Simulation summary

## a 6-layer stack of MoS2 in AbA BcB CaC BcB CaC AbA stacking, sites lettered from the bottom, anions in capitals
rev-vdW-DF2 with spin-orbit coupling results
remark: not checked against measurements
mean on-site electrostatic potential of layer 2 with respect to that of layer 1 (layers labeled from the bottom): -53.0 mV
mean on-site electrostatic potential of layer 3 with respect to that of layer 2 (layers labeled from the bottom): -61.5 mV
mean on-site electrostatic potential of layer 4 with respect to that of layer 3 (layers labeled from the bottom): 60.4 mV
mean on-site electrostatic potential of layer 5 with respect to that of layer 4 (layers labeled from the bottom): -62.2 mV
mean on-site electrostatic potential of layer 6 with respect to that of layer 5 (layers labeled from the bottom): -71.5 mV

## GaS, 4 layers, AbbA CaaC BccB CbbC stacking order, stacking notation starts at the bottom, capitals mark anions
r2SCAN+rVV10 results
remark: not checked against measurements
mean on-site electrostatic potential of layer 2 with respect to that of layer 1 (layers labeled from the bottom): 16.6 mV
sheet density of electrons donated by layer 1 to layer 2 above: -0.53 ×10¹² cm⁻²
mean on-site electrostatic potential of layer 3 with respect to that of layer 2 (layers labeled from the bottom): 11.0 mV
sheet density of electrons donated by layer 2 to layer 3 above: -0.52 ×10¹² cm⁻²
mean on-site electrostatic potential of layer 4 with respect to that of layer 3 (layers labeled from the bottom): -6.3 mV
sheet density of electrons donated by layer 3 to layer 4 above: 0.03 ×10¹² cm⁻²